DFT results

Compound  System  Method  Remark  gas-phase electronic term ΔE‡_gas of the Gibbs energy of activation at 25 °C [kJ/mol]  Continuum solvation contribution to the Gibbs energy of activation at 25 °C [kJ/mol]  Zero-point component ΔE_ZPE of the Gibbs activation energy at 25 °C [kJ/mol]  ΔH_therm contribution to ΔG‡(25 °C) [kJ/mol]  Entropic contribution (−TΔS‡) to the Gibbs free energy of activation at 25 °C [kJ/mol]
aqueous cleavage of the Si-N bond of SiF3-NHSiH3 (a cluster model of silicon nitride) by water (helped by NH4⁺)  associative attack at 1 molar etchant, with 3 more water molecules included explicitly  ωB97M-V/SMD//B3LYP-D4  this method missed its lab check; ωB97M-V's Si-N barriers are far below those from measured etch rates  15.4  -43.9  8.1  0.0  51.9
acid hydrolysis of the Si–F bond in Si(SiH3)3–F (a cluster model of halogen-etched silicon) by H3O⁺ in aqueous solution  no further explicit waters, etchant at 1 mol/L, direct path with no adduct  ωB97M-V/SMD//B3LYP-D4  this method missed its lab check; with so few waters the separated reactants lie too high, so the etchant seems too reactive  -11.9  161.6  -1.5  -0.7  34.8
wet-etch step in which aqueous OH⁻ breaks the Si-H bond of SiGeSn (modeled as the cluster Si(SiH3)(SnH3)(OH)-H)  associative attack at 1 molar etchant, with 3 more water molecules included explicitly  ωB97M-V/SMD//B3LYP-D4  this method missed its lab check  73.1  -15.4  -10.8  -4.5  12.9
the aqueous cleavage of the Ti-N bond of Ti(NH2)3-NHTi(NH2)3 (a cluster model of a nitrogen-rich nitride of Ti) by HO2⁻ (keeping its O-O bond)  3 further explicit waters, etchant at 1 mol/L, direct path with no adduct  ωB97M-V/SMD//B3LYP-D4  this method missed its lab check; the metal has fewer neighbors than in many solids, so may react far more easily than its film; the metal may hold too few waters; ωB97M-V's barriers on metals are below measured ones; forms with a further bridge, which can be much lower, were left out  -38.9  76.3  -10.5  -0.1  1.8
aqueous cleavage of the Sn-O bond of Sn(CH3)(OH)2-OSn(OH)2CH3 (a cluster model of a tin-oxo resist) by acid hydrolysis with H3O⁺  microsolvated by 3 additional H2O, c(etchant) = 1 mol/L, bond hydrolysis  ωB97M-V/SMD//B3LYP-D4  this method missed its lab check; rough, as its top isn't a saddle; the metal has fewer neighbors than in many solids, so may react far more easily than its film; the metal may hold too few waters; ωB97M-V's barriers on metals are below measured ones; forms with a further bridge, which can be much lower, were left out  66.6  -50.5  -2.5  -1.2  0.1
aqueous Al(OH)2(H2O)-SbH2 + H3PO4 reaction (Al–Sb cleavage, AlSb cluster model)  3 extra explicit H2O, [etchant] = 1 M, incoming ligand coordinates to the metal first  ωB97M-V/SMD//B3LYP-D4  this method missed its lab check; the metal has fewer neighbors than in many solids, so may react far more easily than its film; the metal may hold too few waters; ωB97M-V's barriers on metals are below measured ones  36.3  5.5  -7.2  -1.4  1.7
the aqueous cleavage of the Si-Si bond of SiH3-SiH3 (a cluster model of silicon) by F⁻  3 further explicit waters, etchant at 1 mol/L, associative path  ωB97M-V/SMD//B3LYP-D4  this method missed its lab check  -17.8  53.2  -1.0  -2.1  53.7
aqueous oxidation of the Si-Si bond of SiF-Si at a corner of a ten-atom cage cut from silicon and capped with H, as on a (111) face (a cluster model of silicon) by HO2⁻  microsolvated by 3 additional H2O, c(etchant) = 1 mol/L, oxidation in multiple steps  ωB97M-V/SMD//B3LYP-D4  this method missed its lab check  108.9  -29.1  -11.6  2.8  -7.4
the aqueous cleavage of the Si-O bond of Si(OSiH3)2(SiH3)-OSiH3 (a cluster model of silicon's native oxide) by acid hydrolysis with H3O⁺  3 further explicit waters, etchant at 1 mol/L, associative path  ωB97M-V/SMD//B3LYP-D4  this method missed its lab check; probably too high, as the hydronium must stay beside the bond  -12.6  42.6  4.3  -3.5  66.1
aqueous-phase oxidation of GeH(OH)2-SiH3 (a model cluster for SiGe) with H2O2 at the Ge-Si bond  microsolvated by 3 additional H2O, c(etchant) = 1 mol/L, oxidation in multiple steps  ωB97M-V/SMD//B3LYP-D4  this method missed its lab check; ωB97M-V's barriers for Ge and SiGe are far above those from measured etch rates  -26.9  56.5  4.4  -2.8  56.7
the aqueous cleavage of the Zn-O bond of Zn(OH)(H2O)2-OGa(OH)2(H2O) (a cluster model of an oxide of In, Ga, Zn or Sn, such as IGZO or ITO) by F⁻  3 further explicit waters, etchant at 1 mol/L, a path on which the metal first binds the new group  ωB97M-V/SMD//B3LYP-D4  this method missed its lab check; the metal has fewer neighbors than in many solids, so may react far more easily than its film; the metal may hold too few waters; ωB97M-V's barriers on metals are below measured ones; forms with a further bridge, which can be much lower, were left out  29.3  -1.2  -0.7  -2.3  4.3
water-induced Ge–Ge bond scission in the Ge(GeH3)3-GeH3 cluster model of germanium in aqueous solution  direct mechanism in pure water, no adduct, 3 extra explicit H2O  ωB97M-V/SMD//B3LYP-D4  this method missed its lab check; rough, as its top isn't a saddle; ωB97M-V's barriers for Ge and SiGe are far above those from measured etch rates  320.7  -172.5  -4.8  2.4  38.4